Computed values

Formula & Space group & System & Functional & Remark & Result \\
\hline
orthorhombic BaMgO$_{2}$ & Cmcm, No. 63 & chromium at the magnesium position, growth conditions most conducive to defect formation & r2SCAN with HSE06 band edges & - & ΔE$_{f}$(q = +4) with the Fermi energy at the VBM -5.88 eV; ΔE$_{f}$(q = +3) with the Fermi energy at the VBM -5.74 eV; ΔE$_{f}$(q = +2) with the Fermi energy at the VBM -4.96 eV; ΔE$_{f}$(q = +1) with the Fermi energy at the VBM -2.33 eV; ΔE$_{f}$(q = 0) with the Fermi energy at the VBM 1.21 eV; ΔE$_{f}$(q = -1) with the Fermi energy at the VBM 5.21 eV \\
orthorhombic Cu$_{3}$PSe$_{4}$ & Pmn2$_{1}$, No. 31 & selenium self-interstitial, growth conditions most conducive to defect formation & r2SCAN with HSE06 band edges & further charges may be stable & ΔE$_{f}$(q = 0) with the Fermi energy at the VBM 1.88 eV; ΔE$_{f}$(q = -1) with the Fermi energy at the VBM 3.12 eV; ΔE$_{f}$(q = -2) with the Fermi energy at the VBM 4.53 eV \\
tetragonal Zn$_{2}$SnSiAs$_{4}$ & I$\bar{4}$, No. 82 & zinc-on-tin antisite defect, growth conditions most conducive to defect formation & r2SCAN with HSE06 band edges & further charges may be stable & ΔE$_{f}$(q = 0) with the Fermi energy at the VBM 1.43 eV; ΔE$_{f}$(q = -1) with the Fermi energy at the VBM 1.46 eV; ΔE$_{f}$(q = -2) with the Fermi energy at the VBM 1.55 eV \\
rhombohedral CaSc$_{2}$TiO$_{6}$ & R3, No. 146 & magnesium at the scandium position, 3a site at x = 0, y = 0, z = 0.72, growth conditions giving the lowest defect formation energy & r2SCAN with HSE06 band edges & further charges may be stable & ΔE$_{f}$(q = -1) with the Fermi energy at the VBM 2.50 eV \\